With r2SCAN meta-GGA, we obtain for BaCa2S3 (space group Immm) a direction-averaged hole mass mh (harmonic mean) of 0.757 mₑ.
With WC, we obtain for Hf2SnSiO8 (space group Cmm2) a direction-averaged hole mass mh (harmonic mean) of 1.991 mₑ.
Calculations on KNO2 (space group C2) with GAM (remark: doubtful) yield a direction-averaged hole mass mh (harmonic mean) of 6.009 mₑ.
Calculations on Na3TaSe4 (space group I-42m) with SCAN (remark: doubtful) yield a direction-averaged hole mass mh (harmonic mean) of 1.806 mₑ.
Calculations on Ba2LuVO6 (space group Fm-3m) with mBJ yield a direction-averaged hole mass mh (harmonic mean) of 1.931 mₑ.
Calculations on MgCdHg2Te4 (space group P-42m) with revTPSS yield a direction-averaged hole mass mh (harmonic mean) of 0.128 mₑ.
With SG4, we obtain for Ba3Ca3Sr2Ta4O18 (space group P-6) (remark: doubtful) a direction-averaged hole mass mh (harmonic mean) of 4.321 mₑ.
With r2SCAN meta-GGA, we obtain for PbMg3SeTe3 (space group Pmm2) a direction-averaged hole mass mh (harmonic mean) of 0.742 mₑ.
Calculations on PbZn3S4 (space group P-43m) with r2SCAN meta-GGA yield a direction-averaged hole mass mh (harmonic mean) of 0.874 mₑ.
With DFT (PBEsol), we obtain for SrPtO3 (space group Cmcm) (remark: doubtful) a direction-averaged hole mass mh (harmonic mean) of 1.746 mₑ.
With DFT (PBEsol), we obtain for MgY2HfO6 (space group R-3) a direction-averaged hole mass mh (harmonic mean) of 1.339 mₑ, a Voigt–Reuss–Hill shear modulus of 69.28 GPa, an E_Hill of 172.2 GPa, a single-crystal elastic constant C11 of 316.2 GPa and a single-crystal elastic constant C12 of 122.2 GPa.
With TASK, we obtain for TeSO6 (space group R-3) a direction-averaged hole mass mh (harmonic mean) of 2.375 mₑ.
With DFT (PBEsol), we obtain for K4PdPtS4 (space group Cm) (remark: doubtful) a direction-averaged hole mass mh (harmonic mean) of 1.327 mₑ.
Calculations on Cd6TeS5 (space group Cm) with PBEsol+D3 yield a direction-averaged hole mass mh (harmonic mean) of 0.227 mₑ.
With r2SCAN meta-GGA, we obtain for K2HfF4BrCl (space group Cm) (remark: doubtful) a direction-averaged hole mass mh (harmonic mean) of 5.142 mₑ.
Calculations on ScNbO4 (space group I4_1/a) with DFT (PBEsol) yield a direction-averaged hole mass mh (harmonic mean) of 1.703 mₑ.